We ran HSE06-D3(BJ) on r2SCAN+rVV10 geometries on one molecule of O2 on a suspended single-layer h-BN nanosheet with a V6 pore (one hexagon removed) whose 6 edge atoms are each decorated with one H (physically adsorbed) (remark: the molecule can also react with the sheet) and found that its total magnetization is 2 μB and its calculated zone-center energy gap in a periodic sheet of 72 atoms is 2.99 eV.
We ran HSE on a near-interface Si DB (three Si back bonds) with extra Cl in HfO2/Si(001) (d = 0.6 Å into Si, interface 1: upper Si(001)/HfO2) (remark: one site in one model) and found that its total spin moment in charge state 0 is 0.00 μB, its shortest interatomic distance from the Cl atom to a bonded neighbour, Si, charge state 0 is 2.082 Å and its intrinsic atomic orbital charge, Cl atom, q = 0 is -0.24 e.
When near-interface W_Ga plus H in an a-Al2O3/a-InGa3Zn2O8 stack (a-InGa3Zn2O8 side of interface 1, d = 0.6 Å) is calculated with HSE (remark: one site in one model; the passivant doesn't stay bonded at the defect), the total spin moment in charge state +3 is 1 μB and the largest atomic Hirshfeld spin population, on W, charge state +3 is 0.73 μB.
We ran HSE on a near-interfacial dangling bond on a C atom that replaces a top-layer Si and bonds to three other C atoms in SiO2-covered polar-face 4H-SiC (model 4) (distance from interface 1 1.1 Å, within 4H-SiC, (0001) Si-face in contact with SiO2) (remark: one site in one model) and found that its total spin moment in charge state 0 is 1 μB, its d_min of the C atom (bond to C, q = 0) is 1.575 Å, its intrinsic atomic orbital charge, C atom, q = 0 is 0.01 e and its largest atomic Hirshfeld spin population, on C, charge state 0 is 0.57 μB.
We ran HSE on a Si dangling bond (backed by three Si, a model of the Pb1 centre) with added OH near the interface of SiO2 on Si(001) (0.7 Å into the Si from interface 2) (remark: one site in one model) and found that its total spin moment in charge state 0 is 0.00 μB.
We ran HSE on substitutional Al on the Ga site plus added F near the a-SiO2/a-InGaZnO4 heterointerface (interface model 2) (a-InGaZnO4 side of interface 1, d = 2.3 Å) (remark: one site in one model; the passivant doesn't stay bonded at the defect) and found that its total spin moment in charge state 0 is 1 μB and its largest atomic Hirshfeld spin population, on O, charge state 0 is 0.83 μB.
We ran HSE on a vacancy of Te in free-standing monolayer 2H-WTe2 (remark: such sites, shapes and spins missed their lab check) and found that its M_tot (spin only, q = +2) is 0.0 μB, its M_tot (spin only, q = 0) is 0.0 μB and its M_tot (spin only, q = -1) is 1 μB.
When an extra Al atom in amorphous LaAlO3 (charge +1, mean over cells' lowest sites) is calculated with r²SCAN (remark: a learned potential made the glass), the total magnetisation is 0 μB.
When O vacancy near the amorphous Al2O3/amorphous InGaZn4O7 interface (site in the amorphous Al2O3 film, 3.9 Å off interface 2, CN = 4 (Al)) is calculated with HSE (remark: one site in one model), the total spin moment in charge state 0 is 0.00 μB and the d_min(Al–Al) across the vacancy, q = 0 is 2.64 Å.
When Ta on Mo's site beside an adatom of H in free-standing monolayer 2H-MoS2 is calculated with HSE (remark: the same atoms are lower as another defect; such sites, shapes and spins missed their lab check), the M_tot (spin only, q = +1) is 1 μB, the nearest-neighbor distance of the Ta atom (to S) in the +1 charge state is 2.41 Å, the Ta Bader charge, charge state +1 is 1.87 e, the nearest-neighbor distance of the H atom (to S) in the +1 charge state is 1.35 Å, the H height above the top atomic layer in charge state +1 is 1.26 Å and the H Bader charge, charge state +1 is 0.10 e.
We ran r²SCAN on an Al atom dissolved interstitially in amorphous MgAl2O4 (0 charge state, average over supercells) (remark: a learned potential made the glass) and found that its net spin moment at the start of migration is 1 μB, its nearest-neighbor distance of Al in the initial state of migration is 1.81 Å and its E_strain(IS) of the amorphous host, migration is 5.25 eV.
We ran HSE on near-interface N_O plus F in an a-Al2O3/a-InGaZnO4 stack (a-InGaZnO4 side of interface 1, d = 2.5 Å) (remark: one site in one model) and found that its total spin moment in charge state +1 is 1 μB and its largest atomic Hirshfeld spin population, on N, charge state +1 is 0.58 μB.
We ran RPBE-D3(0) on r2SCAN+rVV10 geometries on one B atom on free-standing pristine hexagonal bilayer SiO2 (at its deepest site) and found that its total magnetization is 1 μB.
We ran HSE on threefold-coordinated Ge atom bonded to two Ge and one O, close to the Al2O3/Ge(001) interface (d = 0.8 Å into Ge, interface 1: upper Ge(001)/Al2O3) (remark: one site in one model) and found that its total spin moment in charge state +1 is 0.00 μB, its shortest interatomic distance from the Ge atom to a bonded neighbour, O, charge state +1 is 1.812 Å and its intrinsic atomic orbital charge, Ge atom, q = +1 is 0.67 e.
We ran HSE on Zn-for-Sn substitution in a freestanding monolayer of SnO (remark: such sites, shapes and spins missed their lab check) and found that its M_tot (spin only, q = +2) is 0.0 μB, its nearest-neighbor distance of the Zn atom (to O) in the +2 charge state is 1.86 Å, its Zn Bader charge, charge state +2 is 1.29 e, its M_tot (spin only, q = +1) is 1 μB, its nearest-neighbor distance of the Zn atom (to O) in the +1 charge state is 1.97 Å and its Zn Bader charge, charge state +1 is 1.32 e.
When interstitial H near Si3N4 on polar Al0.25Ga0.75N faces (Si3N4 side of interface 2 between N-polar Al0.25Ga0.75N(000-1) and amorphous Si3N4, depth 5.4 Å, coordinated by 1 N in the +1 charge state and 1 Si in the -1 state) is calculated with HSE (remark: one site in one model), the total spin moment in charge state -1 is 0.00 μB, the shortest interatomic distance from the H atom to a bonded neighbour, Si, charge state -1 is 1.421 Å and the intrinsic atomic orbital charge, H atom, q = -1 is -0.16 e.
When Bi-for-Ga substitution in a freestanding monolayer of GaS is calculated with HSE (remark: such sites, shapes and spins missed their lab check), the M_tot (spin only, q = +2) is 0.0 μB, the nearest-neighbor distance of the Bi atom (to S) in the +2 charge state is 2.52 Å, the Bi Bader charge, charge state +2 is 1.11 e, the M_tot (spin only, q = +1) is 1 μB, the nearest-neighbor distance of the Bi atom (to S) in the +1 charge state is 2.60 Å and the Bi Bader charge, charge state +1 is 0.98 e.
When Ti on P's site in free-standing monolayer phosphorene is calculated with HSE (remark: such sites, shapes and spins missed their lab check), the M_tot (spin only, q = +1) is 0.0 μB, the nearest-neighbor distance of the Ti atom (to P) in the +1 charge state is 2.34 Å, the Ti Bader charge, charge state +1 is 1.53 e, the M_tot (spin only, q = 0) is 1 μB, the nearest-neighbor distance of the Ti atom (to P) in the 0 charge state is 2.37 Å and the Ti Bader charge, charge state 0 is 1.46 e.
We ran HSE on cobalt interstitial embedded in the layer of an unsupported 1T-SnS2 monolayer (remark: the same atoms are lower as another defect; such sites, shapes and spins missed their lab check) and found that its M_tot (spin only, q = +2) is 3 μB, its nearest-neighbor distance of the Co atom (to S) in the +2 charge state is 2.25 Å, its Co Bader charge, charge state +2 is 0.97 e, its M_tot (spin only, q = 0) is 1 μB, its nearest-neighbor distance of the Co atom (to S) in the 0 charge state is 2.23 Å and its Co Bader charge, charge state 0 is 0.47 e.
We ran HSE on O vacancy near the amorphous Al2O3/amorphous In3GaZn2O8 interface (distance to interface 2 = 5.2 Å, in a-In3GaZn2O8, nearest neighbors 2 × In, 2 × Zn) (remark: one site in one model) and found that its total spin moment in charge state +2 is 0.00 μB and its d_min(Zn–Zn) across the vacancy, q = +2 is 2.82 Å.
We ran HSE on interstitial H near the interface of Al2O3 on 4H-SiC(0001) (2.5 Å into the 4H-SiC from interface 1, the Si face, (0001), of 4H-SiC against Al2O3, bonded to 1 C + 1 Si at charge +1, bonded to 3 Si at charge -1) (remark: one site in one model; its depth differs with its charge) and found that its total spin moment in charge state +1 is 0.00 μB, its shortest interatomic distance from the H atom to a bonded neighbour, C, charge state +1 is 1.129 Å and its intrinsic atomic orbital charge, H atom, q = +1 is 0.30 e.
We ran HSE on O vacancy near the amorphous HfO2/amorphous In3GaZn2O8 interface (d = 0.4 Å from interface 1 into a-HfO2, first shell 2 Hf / 1 In / 1 Zn) (remark: one site in one model) and found that its total spin moment in charge state +1 is 1 μB, its shortest interatomic distance across the vacant site, Zn-In, for charge state q = +1 is 3.02 Å and its largest atomic Hirshfeld spin population, on In, charge state +1 is 0.32 μB.
When H-decorated O vacancy near the interface of amorphous Al2O3 on amorphous SiO2 (a-Al2O3 side of interface 1, d = 0.6 Å) is calculated with HSE (remark: one site in one model), the total spin moment in charge state 0 is 1 μB, the shortest interatomic distance from the H atom to a bonded neighbour, Si, charge state 0 is 1.505 Å, the intrinsic atomic orbital charge, H atom, q = 0 is -0.17 e and the largest atomic Hirshfeld spin population, on Al, charge state 0 is 0.34 μB.
When a Se vacancy near the interface of amorphous HfO2 on monolayer WSe2 (monolayer WSe2 side of interface 1, 1.6 Å in, site with 3 W neighbours) is calculated with HSE06+D3(BJ) (remark: one site in one model), the total spin moment in charge state -1 is 1 μB, the d_min(W–W) across the vacancy, q = -1 is 3.05 Å and the largest atomic Hirshfeld spin population, on W, charge state -1 is 0.53 μB.
When substitutional defect Fe_S in an unsupported 2H-WS2 sheet one monolayer thick is calculated with HSE (remark: the spin is unsure; may be a broken-symmetry spin state; such sites, shapes and spins missed their lab check), the M_tot (spin only, q = 0) is 2 μB.
When an N vacancy near the interface of SiO2 on Si3N4 (site in the amorphous Si3N4 film, 3.1 Å off interface 1, CN = 3 (Si)) is calculated with HSE (remark: one site in one model), the total spin moment in charge state -2 is 1 μB, the d_min(Si–Si) across the vacancy, q = -2 is 2.99 Å and the largest atomic Hirshfeld spin population, on Si, charge state -2 is 0.40 μB.
We ran HSE on an interstitial H atom near the interface of a GeO2 layer on Ge(001) (6.3 Å into Ge from interface 1, 2 Ge bonds at q = +1, 1 Ge bonds at q = -1) (remark: one site in one model; its depth differs with its charge) and found that its total spin moment in charge state -1 is 0.00 μB, its shortest interatomic distance from the H atom to a bonded neighbour, Ge, charge state -1 is 1.658 Å and its intrinsic atomic orbital charge, H atom, q = -1 is -0.17 e.
When an N dangling bond (backed by two Si) near the interface of nitrided SiO2 on Si0.75Ge0.25(110) strained to Si (0.2 Å from interface 2 on the Si0.75Ge0.25 side) is calculated with HSE (remark: one site in one model; the defect moves or rebonds away from this site), the total spin moment in charge state +1 is 0.00 μB, the shortest interatomic distance from the N atom to a bonded neighbour, Si, charge state +1 is 1.689 Å and the intrinsic atomic orbital charge, N atom, q = +1 is -1.06 e.
We ran HSE on an As vacancy near the interface of Al2O3 on cation-terminated In0.5Ga0.5As(001) (1.9 Å into the In0.5Ga0.5As from interface 2, the lower cation-terminated (001) face of In0.5Ga0.5As against Al2O3, at a site bonded to 2 Ga + 2 In) (remark: one site in one model; the defect moves or rebonds away from this site) and found that its total spin moment in charge state -3 is 0.00 μB and its shortest interatomic distance across the vacant site, Ga-In, for charge state q = -3 is 2.59 Å.
When a Si dangling bond (backed by two N and one O) with added O near the interface of Si4O5N2 on Si(001) (a-Si4O5N2 side of interface 1, d = 1.9 Å) is calculated with HSE (remark: one site in one model; the passivant also bonds to other atoms), the total spin moment in charge state -1 is 0.00 μB, the shortest interatomic distance from the O atom to a bonded neighbour, Si, charge state -1 is 1.579 Å and the intrinsic atomic orbital charge, O atom, q = -1 is -0.94 e.
We ran HSE on V_O with NH added, near the amorphous HfO2/amorphous In2O3 interface (a-HfO2 side of interface 1, d = 0.0 Å) (remark: one site in one model) and found that its total spin moment in charge state +1 is 1 μB and its largest atomic Hirshfeld spin population, on N, charge state +1 is 0.58 μB.
When an O vacancy with Mg in place of Hf beside it near the interface of amorphous HfO2 on amorphous InGaZnO4 (a-HfO2 side of interface 1, d = 0.0 Å) is calculated with HSE (remark: one site in one model), the total spin moment in charge state -1 is 1 μB and the largest atomic Hirshfeld spin population, on In, charge state -1 is 0.41 μB.